Cu(100) slab, initially bare, with O surface coverage of 7.9 atoms per square nanometre, 1.01 nm² surface cell
functional: r²SCAN+rVV10
remark: from a provisional projection
mean ICOHP of the intact back bonds to Cu before the modification (surface Cu bonded to 2 O of the added atoms): -0.91 eV
mean ICOHP of the intact back bonds to Cu after the modification (surface Cu bonded to 2 O of the added atoms): -0.62 eV